{"formula": "NbBaAs2", "sg": "R-3m", "case": "at the lattice parameters of BaNbP2", "xc": "HISS", "calculated band gap [eV]": 0.00}
{"formula": "TiCdK2O4", "sg": "I-4", "case": "+1.12% shear, axes [001] and [110]", "xc": "r2SCAN+D3(BJ)-ATM", "mean electron effective mass [m_e]": 0.71}
{"formula": "GeSiC", "sg": "Ima2", "case": "under 6 GPa", "xc": "r²SCAN", "density of states within about 0.2 eV of the Fermi level [states/eV per atom]": 0.334}
{"formula": "HfBi2PbO6", "sg": "R3", "xc": "r²SCAN", "hole mass (harmonic mean over directions) [m_e]": 0.944, "median energy of the optical transitions [eV]": 6.192}